DFT results

Task: estimate the DFT (r2SCAN) result for ZrPdCuIn [P-43m].
Answer: heat of formation -0.53 eV per atom

Q: What does MGGAC give for SeS [P1] (at 1.5 GPa)?
A: The theoretical min. direct gap is 2.605 eV.

Q: What does PET-MAD-S 1.6 (machine-learned potential) give for Cd2SSe2Sn [P-3m1]?
A: The atomic volume is 23.3 Å^3/atom.

Task: estimate the PBEsol+DMFT result for NiSbSn [R-3m] (-1.5% biaxial strain in the (0001) plane, other dimensions held).
Answer: long-time d-shell moment in the paramagnet (maximum over sites) 0.039 Bohr magnetons, highest instantaneous on-site magnetic moment of the d electrons 0.952 Bohr magnetons and quasiparticle mass enhancement 1/Z 1.132

Task: estimate the HSE06@PBE result for Cl2Li5PS4 [Amm2] (-4.5% uniaxial strain along [010]).
Answer: theoretical min. direct gap 3.702 eV

Task: estimate the r²SCAN+rVV10 result for AgFeBr2I2 [C2] (remark: doubtful).
Answer: orientationally averaged effective hole mass (harmonic average) 1.575 m_e

Q: What does DFT (r2SCAN) give for Au3CrPd4 [I4/mmm] (spins alternating (001) planes)?
A: The theoretical Eg is 0.00 eV.

Q: What does DFT (r2SCAN) give for CoTi [Pm-3m] (+2% biaxial strain in the (110) plane, other dimensions held)?
A: The net magnetization is 0.44 μB per atom.